- V2P5O16(001) slab (space group #13), O termination above PO: r²SCAN sphere-integrated magnetic moment of the topmost vanadium atoms 1.11 μB
- AgPtTeO6 (space group C2/c), (112) surface, ending in 2 O over 2 O and PtTe: r²SCAN sphere-integrated magnetic moment of the topmost silver atoms 0.20 μB
- europium aluminum borate(100) slab (space group #5), O termination above half a layer of O, AlB, half a layer of O and O: r²SCAN sphere-integrated magnetic moment of the topmost europium atoms 6.01 μB
- Fe3Ge2(01-12) slab (space group #166), Fe termination above Ge: r²SCAN sphere-integrated magnetic moment of the topmost iron atoms 2.79 μB
- GaRuF6 (space group R-3), (11-20) surface, ending in 2 F over F: r²SCAN sphere-integrated magnetic moment of the topmost ruthenium atoms 1.62 μB
- TaFeTe3(20-1) slab (space group #11), Te termination above Ta, Te and Fe: r2SCAN+rVV10 sphere-integrated magnetic moment of the topmost tantalum atoms 0.26 μB, sphere-integrated magnetic moment of the topmost iron atoms 2.82 μB
- YTi2Al4 (space group I4/mmm), (100) surface, ending in 2 Al over YTi2: r²SCAN sphere-integrated magnetic moment of the topmost titanium atoms 0.71 μB
- CuMg5O6 (space group C2/m), (131) surface, ending in CuMg5O6 over CuMg5O6: r²SCAN sphere-integrated magnetic moment of the topmost copper atoms 0.66 μB
- Co2YGe2(103) slab (space group #139), Co termination above Ge: r²SCAN sphere-integrated magnetic moment of the topmost cobalt atoms 1.73 μB
- α-Sr2CuB2O6(21-1) slab, O (out of BO2) termination above O (out of BO), B (out of BO), BO (out of BO2) and Sr2O2: r²SCAN sphere-integrated magnetic moment of the topmost copper atoms 0.66 μB
- Gd2CBr(0001) slab (space group #194), half a layer of Br termination above Gd: r²SCAN sphere-integrated magnetic moment of the topmost gadolinium atoms 7.11 μB
- Cu4Ti3(101) slab (space group #139), half a layer of Ti termination above Cu and Ti: r²SCAN sphere-integrated magnetic moment of the topmost titanium atoms 1.20 μB
- Ni4GdP2(100) slab (space group #136), half a layer of Gd termination above Ni: r²SCAN sphere-integrated magnetic moment of the topmost gadolinium atoms 7.04 μB
- NaNpO5C(110) slab (space group #31), Na termination above O: r²SCAN sphere-integrated magnetic moment of the topmost neptunium atoms 1.52 μB
- Fe5Co (space group P-3m1), (11-20) surface, ending in Fe5Co over Fe5Co: r²SCAN sphere-integrated magnetic moment of the topmost iron atoms 2.97 μB, sphere-integrated magnetic moment of the topmost cobalt atoms 1.95 μB
- BiNiO3 (space group P-1), (-112) surface, ending in 2 O over 2 O and O: r2SCAN+U sphere-integrated magnetic moment of the topmost nickel atoms 1.62 μB
- CePdIn4 (space group Cmcm), (001) surface, ending in half a plane of In over In and CePdIn: r²SCAN sphere-integrated magnetic moment of the topmost cerium atoms 1.09 μB
- triclinic CuWO4 (space group P-1), (100) surface, ending in half a plane of Cu over 2 O, 2 O, W, W, 2 O, 2 O and 2 Cu: r²SCAN sphere-integrated magnetic moment of the topmost copper atoms 0.64 μB
- β-K2SO4-type rubidium tetrachlorocobaltate(II), (001) slab, Rb termination above 2 Cl, pattern: 1 of 2 that end so: r2SCAN+U+rVV10 sphere-integrated magnetic moment of the topmost cobalt atoms 2.56 μB
- L12 MnPt3 (space group Pm-3m), (110) surface, ending in half a plane of MnPt over 2 Pt: r²SCAN sphere-integrated magnetic moment of the topmost manganese atoms 4.30 μB
- Ti6Co7Al16 (space group Fm-3m), (100) surface, ending in half a plane of Co over Ti: r²SCAN sphere-integrated magnetic moment of the topmost titanium atoms 0.99 μB, sphere-integrated magnetic moment of the topmost cobalt atoms 1.26 μB
- Ru2BiO6(10-11) slab (space group #162), O termination above O and Ru: r²SCAN sphere-integrated magnetic moment of the topmost ruthenium atoms 0.39 μB
- double perovskite IrPr2NaO6(010) slab, O termination above O and Pr: r²SCAN (remark: 4f moments left out) sphere-integrated magnetic moment of the topmost iridium atoms 0.71 μB
- MnLaSiN(100) slab (space group #129), MnLaSiN termination above MnLaSiN: r²SCAN sphere-integrated magnetic moment of the topmost manganese atoms 3.54 μB
- hexagonal Mn5Si3(10-11) slab (space group #193), half a layer of Mn termination above MnSi, MnSi, MnSi, 2 Mn and MnSi: r²SCAN sphere-integrated magnetic moment of the topmost manganese atoms 3.93 μB
- NiGeO3(201) slab (space group #51), O termination above O and O: r2SCAN+U sphere-integrated magnetic moment of the topmost nickel atoms 1.69 μB
- K2NiF4-type FeSr2O4(101) slab, half a layer of FeO termination above O: r²SCAN sphere-integrated magnetic moment of the topmost iron atoms 3.53 μB
- orthorhombic TiSmO3(100) slab, 2 O termination above Sm: r2SCAN+U (remark: 4f moments left out) sphere-integrated magnetic moment of the topmost titanium atoms 0.54 μB
- VMg3O4(121) slab (space group #13), VMg3O4 termination above VMg3O4: r2SCAN+U sphere-integrated magnetic moment of the topmost vanadium atoms 2.21 μB
- BaLa2FeS5 (space group I4/mcm), (101) surface, ending in half a plane of S over La: r²SCAN sphere-integrated magnetic moment of the topmost iron atoms 3.23 μB
- IrCr2B2(100) slab (space group #58), Cr termination above IrB2: r²SCAN sphere-integrated magnetic moment of the topmost chromium atoms 3.07 μB
- NbVO4 (space group I41md), (110) surface, ending in 2 O over NbV: r2SCAN+U sphere-integrated magnetic moment of the topmost vanadium atoms 1.48 μB